[GW (G0W0@PBE)] ordered Cd₀.₅Hg₀.₅Br₂ [P4̄m2, no. 115], biaxial ε∥ = +1.5%, (001) plane: calculated minimum vertical band gap = 3.103 eV
[PBEsol] HfSi₄Ta₃ [Pm, no. 6] (remark: doubtful: it includes the strain energy of another functional's geometry): formation energy per atom = -0.6 eV/atom
[HSE06@PBE] CdS [F4̄3m, no. 216], constrained to the CdSe lattice: calculated bandgap = 1.6 eV; vs measured: unstrained CdS (hexagonal): band gap 2.5 eV (direct, bulk)
[PBE] Cu₃Ni₃Sn₂ [Pm, no. 6], -3% axial strain in the [001] direction: volume = 14 Å3/atom
[PBE+D3(BJ)] NaGaSeTe [P-6m2]: softest optical mode frequency at q = 0 (negative if unstable) = -46.25 cm-1
[PBEsol] BiGeSbSe₄ [I4̄m2, no. 119], pressure: 4 GPa: volume = 25 Å3/atom
[PBE] antiperovskite Cu₃NPd: bulk elastic modulus = 169 GPa
[PET-OMat-S (machine-learned potential)] beta-SrSi2 [I41/amd], -1.5% biaxial strain in the (110) plane: E_strained − E_unstrained = 4.610 meV/atom, average in-plane stress (σxx + σyy)/2 (tensile > 0) = -2.141 GPa
[PBEsol] CrN [P-6m2]: density of states N(E) averaged over approximately EF ± 0.2 eV = 0.660 states/eV per atom, Fermi velocity averaged over the Fermi surface = 3.498 10⁵ m/s
[PBEsol] Fe₃Si [Pm3̄n, no. 223]: calculated bandgap = 0.0 eV; vs measured: Fe3Si (Fm-3m): band gap 0 eV (metallic, no gap)
[PBE] PtS₂Se₂Ti [P3m1, no. 156] (remark: doubtful: it includes the strain energy of another functional's geometry): formation energy per atom = -0.8 eV/atom
[PBE] FeO₂Pb [P4/mmm, no. 123]: theoretical density = 8.569 g/cc, mean NN distance = 2.140 angstrom, cell parameter a = 3.902 angstrom, unit cell dimension c = 3.756 angstrom, mean distance between the lead site and the 8 closest atoms = 2.708 angstrom
[HSE06+D3(BJ)] GeSSe₇Sn₃, sheet, ε_biax = -1% in plane: calculated minimum vertical band gap = 1.199 eV
[r2SCAN] AgSiY [P6̄2m, no. 189] (remark: doubtful): density of states N(E) averaged over approximately EF ± 0.2 eV = 0.129 states/eV per atom
[PBE] AgClLaN [R3m, no. 160] (remark: doubtful: it includes the strain energy of another functional's geometry): formation energy per atom = -1.0 eV/atom
[PBEsol] NbSiC2 [P3m1], +1.2% uniaxial strain along [0001]: density of states N(E) averaged over approximately EF ± 0.4 eV = 0.225 states/eV per atom, E_strained − E_unstrained = 1.954 meV/atom, uniaxial stress (+ tensile, − compressive) = 4.510 GPa
[LDA] AlGaNP [P3m1, no. 156], biaxial ε∥ = -3%, (0001) plane (remark: without LO-TO splitting): highest optical phonon frequency at Γ = 701 cm-1
[MACE-MPA-0 (machine-learned potential)] CdZnSn2Sb4 [I-4]: softest optical mode frequency at q = 0 (negative if unstable) = 33.01 cm-1
[PET-OMat-S (machine-learned potential)] In2GaSb2Bi [Imm2], -4.5% uniaxial strain along [001]: volume = 35 Å3/atom
[PBEsol] FeNiAgPb [P4mm]: theoretical density = 11.33 g/cc, mean NN distance = 2.689 angstrom, cell parameter a = 3.250 angstrom, unit cell dimension c = 5.965 angstrom, mean distance between the silver site and the 8 closest atoms = 2.668 angstrom
[MEAM (force field)] L12 Fe₃Pt [Pm3̄m, no. 221], pressure: 12 GPa (remark: without LO-TO splitting): highest optical phonon frequency at Γ = 263 cm-1
[vdW-DF-cx] GaS [F-43m]: density of states N(E) averaged over approximately EF ± 0.2 eV = 0.725 states/eV per atom, Fermi velocity averaged over the Fermi surface = 3.923 10⁵ m/s, relative energy vs. the R3̄m polymorph = 450.1 meV/atom
[r²SCAN+SOC] Si₂Sn [I4̄m2, no. 119], biaxial ε∥ = -0.75%, (001) plane: calculated bandgap = 0.3 eV
[PBE] TiMoSe2S2 [P-6m2] (remark: doubtful: it includes the strain energy of another functional's geometry): formation energy per atom = -0.9 eV/atom